{"formula": "xenotime-type LuAsO4", "xc": "r2SCAN", "r2SCAN-BTE phonon thermal conductivity at 300 K, maximised over all directions [W/mK]": 12.46}
{"formula": "Hf3TlC", "sg": "Pm-3m", "xc": "r2SCAN+rVV10", "compression modulus [GPa]": 156}